LAK on r²SCAN geometries run on a-InGaZnO4 (cooling rate 270 K/ps), O atom (bonded to 2 In, 1 Ga and 1 Zn; 3.39 Å from the defect) at interstitial H (charge -1; as a hydroxyl; nearest metals Zn at 2.4 Å, Ga at 2.4 Å, Ga at 2.5 Å, In at 2.7 Å and Zn at 2.7 Å) (remark: such values missed their lab check; a learned potential made the glass; the structure isn't a minimum in HSE06; it may ionize in a larger cell; metals trap two of the electrons, and in HSE06 such forms are almost never as stable as charge +1) finished: ¹⁷O quadrupole coupling C_Q (eQV_zz/h) = -2.43 MHz
transition-state theory on optB88-vdW//r²SCAN+rVV10 run on amorphous SiO2 with 4.1 OH/nm², reaction O-H* + HfCp2Cl2 → O-Hf(C5H5)2Cl* + HCl (HfCp2Cl2 = dichlorobis(cyclopentadienyl)hafnium) at a full inhibitor layer of acetic acid (bound by AcOH + OH* → C2H3O2* + H2O; 3.4 per nm²), less one molecule per cell,, 1.45 nm² cell, gas at 10 Pa (remark: not checked against measurements; an unconfirmed saddle; one patch of a glass that a learned potential made; the slab has a lower form; with estimated vibrations) finished: Arrhenius activation energy of the reaction from the adsorbed state at 250 °C = 0.91 eV, log10 of the surface reaction rate constant relative to the adsorbed state, k in s⁻¹, T = 250 °C = 2.7, log10(k_rev/s⁻¹) at 250 °C = 12.2, log10 of the probability of reaction per gas-surface collision at 250 °C = -4.5